First-principles data

PET-MAD-S 1.6 (machine-learned potential) gives a neutral Vac(S) center (site 2 of 3) in K2S5Sn2 (C2/c, #15) (36-atom simulation cell, with respect to the elemental phases) a formation energy of 1.35 eV. HSE06 gives a neutral Vac(P) center (site 2 of 2) in F2MgMn2O8P2 (P1, #1) (30-atom simulation cell, with respect to the elemental phases) (remark: doubtful) a formation energy of 12.29 eV. HSE06 gives a S(Se) center in GeSe2 (I-42d, #122) (substituted fraction x = 1/32) a lattice constant a of 6.004 Å, a lattice constant c of 9.505 Å, a mean distance from the doped site to its 2 nearest neighbours of 2.241 Å and a change in volume per atom of -0.409 %. HSE06 gives a neutral Vac(Ag) center in Ag2CaZn2 (I4/mmm, #139) (25-atom simulation cell, with respect to the elemental phases) (remark: doubtful: it includes the strain energy of another functional's geometry) a formation energy of 0.37 eV.